Calculated properties

Crystal & Symmetry & Case & Method & Result \\
\hline
Sr1 Y3 Zn4 & P4/mmm & neutral yttrium vacancy (V_Y) (site 2 of 3), simulation box of 32 atoms & HSE03 & density of states within about 0.4 eV of the Fermi level 0.654 states/eV per atom \\
FeIr5 & Cm & - & HSE12s & calculated band gap 0.00 eV \\